Crystal	System	Functional	Remark	Total electron-impact ionization cross section at the peak [Å²]	Electron energy at the ionization cross section maximum [eV]
gaseous Si(NEt2)(OMe)2	name: (diethylamido)dimethoxosilicon	binary-encounter-Bethe (BEB) theory on Hartree-Fock orbitals with an ωB97M-V threshold	not checked against measurements	23.8	79